DFT results

Si(001)-2×1 surface without adsorbates, band of the bend of SiH bonded to two Cl and Ge (the lower in wavenumber of 2 such; one mode per cell) at the reacting site after the step SiH2Cl2(g) → SiHCl2* + H* (at the two atoms of one dimer (bare Ge and bare Ge)), lateral cell size 2.4 nm² | r2SCAN+rVV10 (remark: the product may have lower forms) | harmonic frequency 735 cm^-1 | harmonic vibrational frequency upon H-to-D isotopic substitution 560 cm^-1